Sn$_3$HfSe$_8$ in #164 | r2SCAN meta-GGA (remark: doubtful: it includes the strain energy of another functional's geometry) | ΔH$_f$: -0.66 eV/atom
GeSi$_5$ in #156 | DFT (PBEsol) | ΔH$_f$: 0.02 eV/atom
CaB$_2$Se$_4$ in #66, fixed CaB$_2$S$_4$ cell | DSH | computed minimum direct band gap: 2.224 eV
C4H9PO4Se in Pc, at 2 GPa | DFT-LDA | computed band gap: 3.22 eV